Calculated properties

compound & system & method & shortest Rh–Rh bond [angstrom] & maximum Rh–Rh bond length [angstrom] & d(Rh–C_ads) [angstrom] \\
\hline
bare Rh(111) & surface Rh atom (bonded to 9 Rh, and to 2 C of the adsorbate; 0.1 Å above the adsorbate-free surface's top heavy atom) beside intact adsorbed C2H2, coverage 1.01 per nm² & r²SCAN+rVV10 & 2.67 & 2.75 & 2.14 \\